Calculated properties

Within DFT (r2SCAN), GaTaBa2As4(100) in I-4 is found to have an IP of 4.9 eV.
SnAlAgSe4(100) in Imma was studied in DFT (r2SCAN), where its IP equals 5.6 eV.